Calculated properties

Ga5CuO8 (F-43m) by r2SCAN meta-GGA → K_0 188 GPa
Ir2NdSi2 (P4/nmm) by r2SCAN meta-GGA → K_0 186 GPa
ordered CoGa0.5Al0.5 (Fm-3m) by r²SCAN+rVV10 → K_0 183 GPa
W2MnKO8 (P-1) by r²SCAN+U → K_0 81 GPa